Formula  Symmetry  Case  Method  Remark  Result
Ca$_3$MgIn$_4$ (110) surface  P4/mmm  10.5 Å thick  r2SCAN  doubtful: the cells may differ in a second way, such as a distortion that only some of them made, so their differences needn't come from the stated change  surface energy σ 0.6 J/m2
SiSe$_2$ (silicon(IV) selenide)  P2$_1$/c  bismuth on the silicon site (site 1 of 2), on 1 of 8 sublattice sites  HSE06+D3(BJ)  -  ΔE$_{sub}$ 1.7 eV
Fr$_2$Pd$_3$Te$_4$ (110) surface  Fmmm  8.9 Å thick  PET-MAD-S 1.6 (machine-learned potential)  -  surface energy σ 0.5 J/m2
MgZr$_4$N$_5$  I4/m  neutral vacancy on the nitrogen sublattice (next to 2 Mg and 4 Zr), 30-site supercell, all Δμ = 0 relative to the elemental phases  r2SCAN  -  E$_f$ 4.2 eV